Task: estimate the r2SCAN+rVV10 result for MnGeTe₂ (space group Pmn2₁).
Answer: crystal density 5.53 g/cm3, decomposition energy ΔE_d (compound minus competing phases) 38 meV/atom and energy of cohesion 3.41 eV atom⁻¹

Q: What does DFT (r2SCAN) give for FrRb3O (space group Pm-3m)?
A: The crystal density is 3.54 g/cm3 and the decomposition energy ΔE_d (compound minus competing phases) is 284 meV/atom.

Task: estimate the r2SCAN+rVV10 result for BiMg₃As₂P (space group C2/m).
Answer: crystal density 4.57 g/cm3, decomposition energy ΔE_d (compound minus competing phases) 158 meV/atom and energy of cohesion 2.95 eV atom⁻¹

Task: estimate the DFT (r2SCAN) result for Ta₂Sc₂N (space group P4/nmm).
Answer: crystal density 9.14 g/cm3, decomposition energy ΔE_d (compound minus competing phases) 146 meV/atom, energy of cohesion 6.49 eV atom⁻¹ and D(E_F) 0.89 per eV per atom

Task: estimate the DFT (r2SCAN) result for GaLaSiO₅ (space group C2/c) (non-spin-polarized).
Answer: crystal density 5.51 g/cm3 and energy of cohesion 6.23 eV atom⁻¹

Q: What does r2SCAN+rVV10 give for RuAgS₃ (space group Pca2₁)?
A: The crystal density is 6.12 g/cm3, the decomposition energy ΔE_d (compound minus competing phases) is 79 meV/atom, the energy of cohesion is 4.22 eV atom⁻¹ and the D(E_F) is 0.04 per eV per atom.

Q: What does r2SCAN+rVV10 give for Ru₂CuOI₆ (space group Immm)?
A: The crystal density is 5.55 g/cm3, the decomposition energy ΔE_d (compound minus competing phases) is 173 meV/atom, the energy of cohesion is 3.06 eV atom⁻¹ and the D(E_F) is 0.38 per eV per atom.

Q: What does DFT (r2SCAN) give for AuInHfF6 (space group P-42m)?
A: The crystal density is 6.08 g/cm3, the decomposition energy ΔE_d (compound minus competing phases) is 173 meV/atom and the energy of cohesion is 4.89 eV atom⁻¹.